Formula  Symmetry  Case  Theory  Remark  Result
ordered In₀.₅Ga₀.₅P₀.₈₇₅As₀.₁₂₅  Cm  -  optB88-vdW  doubtful: it includes the strain energy of another functional's geometry  formation energy -0.27 eV per atom
SnPd₂Ti₂  R3̄m  -  PBEsol+DMFT  -  largest lasting moment of a d shell in the paramagnet 0.509 μB; largest instantaneous moment of a d shell 1.706 μB; mass enhancement of the quasiparticles 1.468
SnPb₃Zr₅  P6₃/mcm  -  PBEsol  -  density of states within about 0.4 eV of the Fermi level 0.613 states/eV per atom
H4FeNBr3  P63  C substituting for N, 1 in 4  HSE06  doubtful  calculated widest gap near the Fermi level 1.633 eV
AlB2-type HfB₂  -  neutral oxygen interstitial (Oᵢ), 24-site supercell  SCAN  -  density of states within about 0.4 eV of the Fermi level 0.143 states/eV per atom
LaSrSi₄  I4̄m2  (100) facet, slab thickness = 6.6 Å  HSE06  -  work function 3.42 eV
BaV2F12  P1  -  r2SCAN+D3(BJ)  -  lattice constant a 4.851 Å; lattice constant b 5.267 Å; lattice constant c 9.701 Å; density 3.631 g/cm³; mean distance to the nearest neighbour 1.840 Å; mean spacing of the layers 9.415 Å
Ba₃SiO₅  I4/mcm  chromium dopant on a silicon site (Cr_{Si}), 1/4 substitution  mBEEF  -  calculated widest gap near the Fermi level 1.822 eV; calculated gap between filled and empty levels 1.822 eV
MoAlZrN₃  I4mm  (110) facet, slab thickness = 4.3 Å  r2SCAN  -  mean distance to the nearest neighbour 2.033 Å; distance between the film's outermost nuclei 2.441 Å; shortest distance between two atoms 1.937 Å
InZnTi₄N₂  P6̄m2  neutral titanium on the indium site (Ti_{In}), 32-site supercell  v2-sregTM  -  density of states within about 0.4 eV of the Fermi level 0.597 states/eV per atom
Ca₂H₃F  Pmc2₁  -  HSE06  -  formation energy -1.45 eV per atom
LaAuS2  Pnnm  N substituting for S, 1 in 16  r2SCAN  doubtful  substitution energy 3.32 eV
PdPtTe₃S  -  copper dopant on a platinum site (Cu_{Pt}) in a sheet, 1/4 substitution  r2SCAN+rVV10  -  substitution energy 1.30 eV
ScZrTe  P4/nmm  (001) surface, 7.9 Å film  mBEEF  -  density of states within about 0.2 eV of the Fermi level 1.465 states/eV per atom
NiNaSO₄F  C2/c  neutral sodium vacancy (V_{Na}), 32-site supercell  HSE06  not the ground state  calculated widest gap near the Fermi level 3.885 eV; calculated gap between filled and empty levels 0.346 eV; net spin moment of the cell 7 μB; largest spin moment on one atom 1.744 μB
Mo₄VGe₃  C2/c  -  PBEsol  -  density of states within about 0.4 eV of the Fermi level 0.628 states/eV per atom